DFT results

Task: estimate the r²SCAN+rVV10 result for a shorted capacitor of wurtzite Al0.67Sc0.33N (0001) between Ti-ended TiN(111) electrodes (8 cation planes thick, ordered alloy with zigzag chains of the rarer cation, rock-salt TiN strained to fit the film, single domain, with Ga in place of all the outermost cations at its top interface, polarized away from the top interface) (remark: not checked against measurements; the electrode is strained by up to 5.6%; an interface reacted; carriers spilled into the film in r2SCAN+rVV10, so barriers and fields reflect a pinned band edge, not the interface).
Answer: out-of-plane zero-field polarization of the structure at the film center, relative to the layered hexagonal phase 119.9 μC/cm2 and electric displacement field at the center of the film 127.4 μC/cm2